Relaxed structures from a DFT study of these cases:
- B on Si's site with added H near the interface of pseudomorphic Si0.75Ge0.25 on Si(001)
- B on Si's site near the interface of pseudomorphic Si0.75Ge0.25 on Si(001)

They can include metastable forms and reference structures, such as a clean host or a free molecule. Learned potentials proposed many of the starting structures, and made any amorphous part.

A periodic cell (BGe30HSi209), relaxed in r2SCAN:
241
Lattice="12.174 0 0 0 12.174 0 0 0 32.9198" pbc="T T T"
Si 7.934 0.586 0.689
Si 11.574 1.85 0.71
Si 3.051 3.025 0.719
Si 6.692 4.281 0.704
Ge 10.361 5.466 0.739
Si 1.841 6.686 0.727
Si 5.479 7.92 0.723
Ge 9.13 9.123 0.736
Ge 0.631 10.295 0.699
Si 4.28 11.555 0.722
Ge -0.001 0.006 2.093
Si 3.675 1.207 2.086
Ge 7.342 2.432 2.08
Si 10.989 3.625 2.138
Si 2.419 4.844 2.07
Si 6.116 6.102 2.076
Si 9.755 7.294 2.146
Si 1.243 8.482 2.133
Si 4.868 9.735 2.104
Si 8.482 10.973 2.103
Si 1.869 0.566 3.446
Si 5.51 1.765 3.449
Si 9.175 3.024 3.502
Si 0.636 4.269 3.491
Ge 4.249 5.493 3.454
Si 7.915 6.689 3.472
Si 11.59 7.892 3.494
Si 3.055 9.144 3.496
Si 6.682 10.348 3.478
Ge 10.298 11.573 3.529
Ge 4.942 3.614 4.846
Si 7.31 8.513 4.805
Si 10.98 9.711 4.848
Si 9.702 1.249 4.94
Ge 1.201 2.369 4.855
Ge 8.52 4.85 4.897
Si 0.004 6.072 4.882
Si 3.631 7.322 4.864
Si 2.494 10.99 4.868
Si 6.112 12.168 4.867
Si 3.18 2.707 6.142
Si 1.799 6.776 6.236
Ge 5.495 7.894 6.221
Ge 9.142 9.092 6.222
Ge 0.62 10.406 6.232
Si 7.86 0.68 6.293
Si 11.536 1.827 6.296
Si 6.711 4.194 6.338
Si 10.374 5.47 6.271
Si 4.29 11.658 6.258
H 2.63 4.088 6.718
Si 10.916 3.648 7.649
Si 6.082 6.052 7.622
Si 9.718 7.259 7.634
Si 1.2 8.564 7.617
Ge 4.909 9.795 7.616
Ge 8.55 10.991 7.627
Si 0.038 0.054 7.668
Si 3.89 1.252 7.834
Si 7.108 2.371 7.789
Si 2.341 5.155 7.846
Si 1.901 0.647 8.994
B 5.495 1.871 8.989
Si 9.06 3.018 8.994
Si 4.329 5.399 9.05
Si 7.895 6.667 8.988
Ge 11.549 7.93 9.019
Ge 3.031 9.15 9.017
Si 6.709 10.431 9.027
Si 10.394 11.597 9.035
Si 0.548 4.252 9.061
Ge 6.064 0.229 10.236
Si 4.943 3.434 10.239
Si 9.729 1.23 10.377
Si 1.276 2.441 10.383
Si 8.48 4.848 10.359
Si 0.011 6.097 10.419
Ge 3.676 7.259 10.426
Ge 7.306 8.545 10.374
Si 10.954 9.779 10.423
Si 2.399 10.996 10.393
Si 7.908 0.645 11.741
Ge 11.593 1.8 11.746
Si 3.111 3.046 11.716
Si 6.658 4.221 11.703
Ge 4.274 11.621 11.719
Ge 10.304 5.515 11.751
Si 1.819 6.673 11.803
Si 5.513 7.885 11.803
Si 9.133 9.172 11.781
Si 0.617 10.348 11.771
Si 3.619 1.241 13.137
Si 7.33 2.46 13.112
Si 2.481 4.848 13.123
Si 6.094 6.039 13.125
Si 9.695 7.349 13.145
Si 1.247 8.531 13.126
Si 8.508 10.995 13.126
Ge 10.965 3.662 13.177
Ge 4.891 9.745 13.157
Si 0.014 12.14 13.164
Si 1.837 0.579 14.511
Ge 5.484 1.835 14.513
Si 9.097 3.074 14.531
Si 0.671 4.255 14.502
Si 4.274 5.481 14.517
Si 7.899 6.692 14.511
Ge 11.559 7.949 14.507
Si 3.036 9.123 14.535
Si 6.735 10.364 14.542
Si 10.341 11.564 14.498
Ge 9.723 1.224 15.903
Ge 1.238 2.421 15.911
Si 4.881 3.682 15.912
Si 8.52 4.89 15.9
Ge 0.035 6.07 15.911
Si 3.669 7.304 15.889
Si 7.313 8.52 15.887
Si 10.943 9.78 15.909
Si 2.437 10.948 15.895
Si 6.089 12.159 15.915
Si 7.885 0.597 17.297
Si 11.563 1.83 17.304
Si 3.084 3.056 17.291
Si 6.705 4.276 17.272
Si 10.339 5.466 17.28
Si 1.874 6.708 17.292
Si 5.489 7.921 17.257
Si 9.131 9.127 17.264
Si 0.608 10.362 17.263
Si 4.259 11.559 17.265
Si 0.006 0 18.646
Si 3.668 1.215 18.637
Si 7.304 2.442 18.638
Si 6.095 6.099 18.634
Si 9.749 7.306 18.631
Si 1.227 8.535 18.631
Si 4.873 9.738 18.631
Si 8.519 10.946 18.642
Si 10.955 3.655 18.652
Si 2.454 4.874 18.65
Si 1.837 0.613 20
Si 5.487 1.827 20.006
Si 9.13 3.041 20.007
Si 0.617 4.267 20.002
Si 4.277 5.484 20.008
Si 7.922 6.701 19.997
Si 11.576 7.914 19.994
Si 3.05 9.136 19.999
Si 6.696 10.342 20.003
Si 10.35 11.559 20
Si 9.743 1.212 21.364
Si 1.225 2.438 21.362
Si 4.879 3.654 21.368
Si 8.526 4.872 21.363
Si 0.009 6.091 21.363
Si 3.659 7.309 21.364
Si 7.31 8.52 21.366
Si 10.964 9.736 21.362
Si 2.445 10.961 21.364
Si 6.096 12.172 21.365
Si 7.921 0.603 22.729
Si 11.572 1.825 22.723
Si 3.05 3.046 22.726
Si 6.705 4.26 22.729
Si 10.355 5.478 22.723
Si 1.834 6.698 22.726
Si 5.485 7.912 22.728
Si 9.139 9.128 22.727
Si 0.617 10.348 22.724
Si 4.27 11.567 22.727
Si 0.008 0 24.088
Si 3.659 1.219 24.088
Si 7.313 2.431 24.089
Si 10.964 3.651 24.086
Si 2.441 4.87 24.089
Si 6.094 6.085 24.09
Si 9.747 7.301 24.088
Si 1.225 8.523 24.088
Si 4.879 9.739 24.089
Si 8.531 10.953 24.092
Si 3.053 9.13 25.449
Si 1.834 0.609 25.45
Si 5.486 1.823 25.45
Si 9.139 3.039 25.45
Si 0.616 4.26 25.45
Si 4.268 5.475 25.45
Si 7.922 6.691 25.451
Si 11.573 7.911 25.45
Si 6.704 10.344 25.452
Si 10.358 11.564 25.453
Si 9.749 1.216 26.818
Si 1.225 2.434 26.815
Si 4.878 3.648 26.812
Si 8.528 4.862 26.813
Si 0.007 6.085 26.814
Si 3.661 7.302 26.81
Si 7.315 8.517 26.813
Si 10.966 9.736 26.814
Si 2.445 10.956 26.811
Si 6.094 12.171 26.814
Si 7.919 0.604 28.176
Si 11.576 1.826 28.181
Si 3.054 3.041 28.176
Si 6.702 4.254 28.177
Si 10.354 5.47 28.174
Si 1.836 6.693 28.174
Si 5.488 7.905 28.171
Si 9.14 9.128 28.176
Si 0.622 10.343 28.173
Si 4.268 11.562 28.177
Si 3.661 1.216 29.541
Si 7.309 2.428 29.541
Si 10.966 3.651 29.547
Si 2.446 4.869 29.537
Si 6.091 6.079 29.538
Si 9.742 7.295 29.532
Si 1.23 8.519 29.537
Si 4.881 9.73 29.531
Si 8.531 10.954 29.54
Si 0.015 12.168 29.535
Si 1.837 0.603 30.904
Si 5.485 1.821 30.91
Si 9.135 3.035 30.903
Si 0.626 4.261 30.904
Si 4.266 5.475 30.908
Si 7.915 6.69 30.898
Si 11.572 7.898 30.886
Si 3.062 9.119 30.899
Si 6.702 10.341 30.897
Si 10.364 11.564 30.895
Si 10.957 9.72 32.232
Si 9.759 1.212 32.266
Si 1.229 2.431 32.267
Si 4.87 3.649 32.273
Si 8.51 4.861 32.256
Si 0.03 6.093 32.263
Si 3.661 7.299 32.28
Si 7.286 8.509 32.258
Si 2.478 10.954 32.252
Si 6.098 12.164 32.266

A periodic cell (BGe30HSi209, charge -1, net moment 1 μB), relaxed in r2SCAN:
241
Lattice="12.174 0 0 0 12.174 0 0 0 32.9198" pbc="T T T"
Si 7.919 0.59 0.696
Si 11.568 1.846 0.704
Si 3.042 3.023 0.718
Si 6.686 4.276 0.698
Ge 10.354 5.462 0.73
Si 1.834 6.676 0.718
Si 5.474 7.914 0.713
Ge 9.126 9.118 0.726
Ge 0.633 10.302 0.702
Si 4.272 11.557 0.723
Ge 0.018 0.019 2.101
Si 3.664 1.207 2.09
Ge 7.315 2.432 2.093
Si 10.981 3.621 2.127
Si 2.411 4.84 2.069
Si 6.11 6.097 2.064
Si 9.75 7.291 2.138
Si 1.236 8.472 2.118
Si 4.861 9.726 2.091
Si 8.479 10.966 2.093
Ge 4.253 5.484 3.443
Si 1.87 0.604 3.48
Si 5.476 1.785 3.472
Si 9.168 3.019 3.489
Si 0.622 4.256 3.484
Si 7.911 6.682 3.46
Si 11.586 7.883 3.485
Si 3.046 9.13 3.477
Si 6.677 10.338 3.461
Ge 10.309 11.56 3.507
Si 3.614 7.305 4.843
Si 7.301 8.503 4.795
Si 10.983 9.702 4.834
Si 2.48 10.972 4.838
Si 6.1 12.157 4.842
Si 9.724 1.235 4.906
Ge 1.242 2.42 4.907
Ge 4.872 3.618 4.885
Ge 8.517 4.844 4.888
Si 0.005 6.064 4.864
Si 7.887 0.634 6.233
Si 1.825 6.67 6.229
Ge 5.484 7.864 6.204
Ge 9.145 9.07 6.203
Ge 0.63 10.365 6.227
Si 4.278 11.616 6.216
Si 11.543 1.818 6.277
Si 3.081 3.003 6.332
Si 6.696 4.184 6.309
Si 10.379 5.45 6.258
Si 10.92 3.63 7.645
Si 2.414 4.851 7.619
Si 6.088 6.031 7.619
Si 9.724 7.24 7.619
Si 1.216 8.493 7.585
Ge 4.901 9.771 7.59
Ge 8.559 10.968 7.607
Si 0.047 0.037 7.65
Si 3.846 1.227 7.702
Si 7.16 2.329 7.698
B 5.565 1.612 8.768
Si 1.915 0.648 8.972
Si 9.057 2.999 8.978
Si 0.589 4.259 9
Si 4.237 5.489 8.967
Si 7.899 6.656 8.974
Ge 11.556 7.918 9.001
Ge 3.012 9.164 8.992
Si 6.718 10.374 8.992
Si 10.4 11.586 9.016
H 5.222 2.625 9.557
Ge 6.082 0.151 10.202
Si 1.254 2.447 10.343
Si 8.486 4.841 10.337
Si 9.73 1.219 10.361
Si 0.02 6.077 10.381
Ge 3.653 7.296 10.416
Ge 7.312 8.521 10.369
Si 10.955 9.768 10.404
Si 2.381 11.003 10.373
Si 4.79 3.861 10.544
Si 7.902 0.643 11.716
Ge 11.59 1.802 11.734
Ge 10.313 5.512 11.728
Ge 4.261 11.627 11.693
Si 2.993 3.063 11.798
Si 6.72 4.294 11.789
Si 1.801 6.685 11.789
Si 5.5 7.898 11.791
Si 9.135 9.173 11.77
Si 0.608 10.353 11.76
Si 3.618 1.236 13.137
Si 7.32 2.446 13.114
Si 9.694 7.347 13.131
Si 1.236 8.539 13.119
Ge 4.885 9.76 13.147
Si 8.502 10.999 13.114
Ge 10.955 3.664 13.168
Si 2.429 4.893 13.168
Si 6.094 6.099 13.171
Si 0.006 12.143 13.154
Si 1.827 0.582 14.506
Ge 5.474 1.844 14.518
Si 9.089 3.079 14.526
Si 0.631 4.274 14.532
Si 4.262 5.494 14.528
Si 7.912 6.723 14.534
Ge 11.55 7.958 14.502
Si 3.028 9.132 14.526
Si 6.729 10.376 14.535
Si 10.333 11.573 14.49
Ge 9.715 1.23 15.9
Ge 1.229 2.426 15.909
Si 4.87 3.693 15.917
Si 8.511 4.896 15.9
Ge 0.008 6.09 15.93
Si 3.658 7.32 15.894
Si 7.311 8.546 15.899
Si 10.932 9.79 15.903
Si 2.429 10.953 15.892
Si 6.083 12.165 15.914
Si 7.878 0.607 17.297
Si 11.555 1.837 17.303
Si 3.073 3.064 17.292
Si 6.696 4.286 17.273
Si 10.318 5.478 17.292
Si 1.862 6.72 17.295
Si 5.482 7.934 17.259
Si 9.127 9.147 17.272
Si 0.599 10.37 17.259
Si 4.25 11.566 17.263
Si 12.171 0.007 18.645
Si 3.659 1.222 18.636
Si 7.297 2.451 18.638
Si 2.443 4.883 18.649
Si 6.086 6.109 18.633
Si 9.733 7.319 18.638
Si 1.216 8.545 18.633
Si 4.865 9.748 18.632
Si 8.513 10.961 18.648
Si 10.947 3.662 18.653
Si 1.829 0.62 19.999
Si 5.479 1.834 20.005
Si 9.123 3.048 20.008
Si 0.609 4.274 20.002
Si 4.268 5.492 20.006
Si 7.909 6.711 20.003
Si 11.566 7.922 19.995
Si 3.041 9.146 20
Si 6.688 10.352 20.005
Si 10.344 11.57 20.005
Si 6.088 0.007 21.366
Si 9.736 1.221 21.366
Si 1.217 2.444 21.361
Si 4.87 3.661 21.366
Si 8.517 4.879 21.362
Si -0.001 6.098 21.363
Si 3.649 7.317 21.364
Si 7.299 8.529 21.37
Si 10.955 9.743 21.363
Si 2.436 10.968 21.365
Si 7.913 0.61 22.729
Si 11.565 1.832 22.723
Si 3.042 3.052 22.725
Si 6.696 4.266 22.728
Si 10.347 5.484 22.722
Si 1.825 6.704 22.725
Si 5.474 7.919 22.73
Si 9.13 9.134 22.727
Si 0.609 10.354 22.723
Si 4.262 11.573 22.727
Si -0.001 0.005 24.087
Si 3.651 1.224 24.087
Si 7.305 2.437 24.088
Si 10.956 3.657 24.087
Si 2.433 4.875 24.087
Si 6.085 6.09 24.089
Si 9.738 7.307 24.088
Si 1.216 8.528 24.088
Si 4.869 9.745 24.089
Si 8.522 10.959 24.092
Si 1.826 0.612 25.449
Si 5.479 1.827 25.449
Si 9.132 3.043 25.45
Si 0.608 4.264 25.45
Si 4.26 5.479 25.449
Si 7.914 6.695 25.45
Si 3.043 9.134 25.449
Si 11.565 7.915 25.45
Si 6.696 10.348 25.451
Si 10.35 11.568 25.452
Si 6.086 -0.001 26.812
Si 9.741 1.218 26.815
Si 1.218 2.437 26.812
Si 4.87 3.651 26.81
Si 8.52 4.866 26.811
Si -0.001 6.088 26.812
Si 3.652 7.305 26.808
Si 7.307 8.52 26.811
Si 10.958 9.739 26.812
Si 2.435 10.96 26.811
Si 7.912 0.606 28.173
Si 11.569 1.826 28.177
Si 3.046 3.042 28.172
Si 6.694 4.255 28.174
Si 10.347 5.471 28.173
Si 1.829 6.696 28.172
Si 5.481 7.907 28.169
Si 9.132 9.129 28.175
Si 0.612 10.347 28.172
Si 4.261 11.564 28.175
Si 3.653 1.217 29.538
Si 7.301 2.428 29.538
Si 10.958 3.65 29.544
Si 2.438 4.869 29.533
Si 6.082 6.079 29.534
Si 9.736 7.297 29.532
Si 1.223 8.521 29.535
Si 4.874 9.731 29.528
Si 8.523 10.956 29.538
Si 0.005 12.171 29.535
Si 1.83 0.603 30.901
Si 5.477 1.821 30.907
Si 9.128 3.034 30.899
Si 0.618 4.259 30.899
Si 4.259 5.473 30.903
Si 7.908 6.689 30.892
Si 11.567 7.902 30.885
Si 3.056 9.119 30.896
Si 6.695 10.343 30.895
Si 10.354 11.566 30.896
Si 8.503 4.858 32.249
Si 7.28 8.507 32.249
Si 10.956 9.726 32.232
Si 2.475 10.953 32.248
Si 9.746 1.212 32.268
Si 1.222 2.43 32.263
Si 4.861 3.646 32.271
Si 0.022 6.091 32.254
Si 3.653 7.295 32.273
Si 6.089 12.164 32.266

A periodic cell (BGe30HSi209, charge -2), relaxed in r2SCAN:
241
Lattice="12.174 0 0 0 12.174 0 0 0 32.9198" pbc="T T T"
Si 7.919 0.588 0.696
Si 11.567 1.845 0.703
Si 3.042 3.022 0.718
Si 6.685 4.274 0.698
Ge 10.353 5.461 0.729
Si 1.833 6.675 0.718
Si 5.473 7.913 0.713
Ge 9.125 9.117 0.726
Ge 0.632 10.3 0.701
Si 4.271 11.556 0.724
Ge 0.017 0.018 2.1
Si 3.664 1.206 2.09
Ge 7.314 2.431 2.093
Si 10.981 3.62 2.127
Si 2.41 4.838 2.069
Si 6.109 6.095 2.063
Si 9.749 7.29 2.139
Si 1.235 8.47 2.12
Si 4.859 9.725 2.092
Si 8.478 10.965 2.094
Ge 4.252 5.482 3.443
Si 1.869 0.602 3.479
Si 5.475 1.784 3.471
Si 9.168 3.018 3.489
Si 0.622 4.255 3.484
Si 7.91 6.681 3.459
Si 11.584 7.882 3.486
Si 3.045 9.129 3.477
Si 6.676 10.336 3.462
Ge 10.308 11.559 3.506
Si 3.612 7.303 4.844
Si 7.3 8.5 4.796
Si 10.981 9.7 4.833
Si 2.479 10.971 4.837
Si 6.098 12.155 4.842
Si 9.724 1.233 4.904
Ge 1.241 2.418 4.906
Ge 4.871 3.617 4.886
Ge 8.515 4.842 4.888
Si 0.003 6.062 4.864
Si 7.888 0.633 6.231
Si 1.824 6.668 6.23
Ge 5.482 7.861 6.205
Ge 9.144 9.068 6.204
Ge 0.629 10.364 6.227
Si 4.276 11.615 6.216
Si 11.543 1.817 6.277
Si 3.08 3.002 6.333
Si 6.695 4.182 6.311
Si 10.377 5.449 6.258
Si 10.919 3.628 7.645
Si 2.414 4.848 7.62
Si 6.086 6.028 7.62
Si 9.722 7.237 7.62
Si 1.215 8.491 7.584
Ge 4.9 9.769 7.589
Ge 8.558 10.967 7.607
Si 0.047 0.036 7.651
Si 3.847 1.225 7.7
Si 7.16 2.325 7.696
B 5.567 1.611 8.764
Si 1.916 0.648 8.971
Si 9.055 2.997 8.977
Si 0.588 4.257 8.999
Si 4.236 5.487 8.968
Si 7.897 6.654 8.974
Ge 11.555 7.916 9.001
Ge 3.009 9.162 8.993
Si 6.716 10.373 8.992
Si 10.4 11.586 9.016
H 5.225 2.627 9.551
Ge 6.081 0.15 10.201
Si 1.253 2.446 10.342
Si 8.483 4.838 10.336
Si 9.728 1.218 10.361
Si 0.018 6.074 10.381
Ge 3.652 7.294 10.416
Ge 7.31 8.519 10.37
Si 10.953 9.767 10.404
Si 2.379 11.003 10.373
Si 4.785 3.86 10.55
Si 7.9 0.642 11.716
Ge 11.589 1.801 11.734
Ge 10.31 5.511 11.728
Ge 4.26 11.627 11.692
Si 2.99 3.062 11.8
Si 6.717 4.293 11.79
Si 1.8 6.682 11.789
Si 5.498 7.896 11.793
Si 9.133 9.171 11.77
Si 0.607 10.352 11.76
Si 3.615 1.235 13.136
Si 7.319 2.444 13.112
Si 9.691 7.345 13.131
Si 1.235 8.536 13.117
Ge 4.883 9.758 13.146
Si 8.5 10.998 13.114
Ge 10.952 3.663 13.169
Si 2.427 4.891 13.168
Si 6.094 6.096 13.169
Si 0.005 12.142 13.153
Si 1.825 0.58 14.506
Ge 5.472 1.843 14.517
Si 9.087 3.077 14.526
Si 0.629 4.274 14.533
Si 4.26 5.492 14.526
Si 7.91 6.721 14.535
Ge 11.548 7.957 14.502
Si 3.026 9.13 14.525
Si 6.728 10.374 14.534
Si 10.332 11.573 14.49
Ge 9.712 1.229 15.9
Ge 1.227 2.424 15.909
Si 4.868 3.692 15.917
Si 8.509 4.895 15.9
Ge 0.005 6.09 15.931
Si 3.656 7.318 15.894
Si 7.309 8.545 15.899
Si 10.931 9.788 15.903
Si 2.427 10.952 15.893
Si 6.082 12.164 15.914
Si 7.876 0.606 17.297
Si 11.553 1.836 17.303
Si 3.072 3.063 17.292
Si 6.695 4.284 17.273
Si 10.315 5.477 17.293
Si 1.861 6.719 17.295
Si 5.48 7.932 17.258
Si 9.125 9.146 17.271
Si 0.597 10.369 17.259
Si 4.249 11.565 17.263
Si 12.169 0.006 18.645
Si 3.658 1.221 18.634
Si 7.296 2.45 18.638
Si 2.442 4.881 18.648
Si 6.084 6.107 18.632
Si 9.73 7.318 18.639
Si 1.215 8.544 18.633
Si 4.864 9.746 18.631
Si 8.511 10.959 18.648
Si 10.945 3.661 18.653
Si 1.827 0.619 19.999
Si 5.477 1.833 20.004
Si 9.122 3.047 20.009
Si 0.608 4.273 20.003
Si 4.266 5.491 20.006
Si 7.907 6.711 20.003
Si 11.564 7.921 19.995
Si 3.04 9.145 20
Si 6.687 10.35 20.005
Si 10.343 11.569 20.006
Si 6.086 0.006 21.365
Si 9.735 1.22 21.366
Si 1.216 2.442 21.361
Si 4.869 3.66 21.366
Si 8.516 4.878 21.362
Si 12.171 6.096 21.362
Si 3.648 7.315 21.364
Si 7.297 8.528 21.371
Si 10.953 9.741 21.363
Si 2.435 10.967 21.365
Si 7.912 0.609 22.728
Si 11.565 1.831 22.723
Si 3.041 3.051 22.725
Si 6.695 4.265 22.727
Si 10.345 5.483 22.722
Si 1.824 6.703 22.725
Si 5.473 7.918 22.73
Si 9.128 9.133 22.727
Si 0.607 10.353 22.723
Si 4.261 11.573 22.727
Si 12.172 0.004 24.087
Si 3.65 1.223 24.087
Si 7.304 2.436 24.088
Si 10.954 3.656 24.087
Si 2.431 4.875 24.087
Si 6.084 6.089 24.088
Si 9.737 7.306 24.088
Si 1.215 8.527 24.088
Si 4.867 9.744 24.089
Si 8.521 10.958 24.091
Si 1.825 0.612 25.449
Si 5.478 1.826 25.449
Si 9.131 3.042 25.45
Si 0.607 4.263 25.45
Si 4.259 5.478 25.449
Si 3.042 9.133 25.45
Si 7.913 6.694 25.45
Si 11.564 7.914 25.451
Si 6.695 10.347 25.451
Si 10.348 11.567 25.452
Si 9.74 1.217 26.814
Si 1.217 2.436 26.811
Si 4.869 3.65 26.81
Si 8.519 4.864 26.811
Si 12.172 6.086 26.812
Si 3.651 7.304 26.809
Si 7.306 8.519 26.811
Si 10.957 9.738 26.812
Si 2.434 10.958 26.811
Si 6.085 12.172 26.812
Si 7.912 0.605 28.173
Si 11.568 1.825 28.176
Si 3.046 3.041 28.172
Si 6.694 4.253 28.174
Si 10.346 5.47 28.172
Si 1.828 6.695 28.172
Si 5.48 7.906 28.169
Si 9.132 9.128 28.174
Si 0.611 10.346 28.172
Si 4.26 11.563 28.176
Si 3.652 1.216 29.538
Si 7.3 2.427 29.538
Si 10.957 3.649 29.544
Si 2.437 4.868 29.533
Si 6.081 6.078 29.534
Si 9.735 7.296 29.532
Si 1.222 8.52 29.535
Si 4.873 9.73 29.528
Si 8.522 10.954 29.538
Si 0.004 12.17 29.536
Si 1.829 0.603 30.901
Si 5.477 1.82 30.907
Si 9.127 3.033 30.899
Si 0.617 4.258 30.899
Si 4.258 5.472 30.903
Si 7.907 6.688 30.892
Si 11.566 7.901 30.886
Si 3.055 9.118 30.896
Si 6.694 10.342 30.895
Si 10.353 11.565 30.896
Si 8.501 4.856 32.249
Si 7.278 8.506 32.249
Si 10.955 9.724 32.23
Si 2.474 10.952 32.248
Si 9.745 1.211 32.267
Si 1.221 2.429 32.262
Si 4.86 3.645 32.271
Si 0.021 6.089 32.253
Si 3.651 7.294 32.273
Si 6.088 12.162 32.266
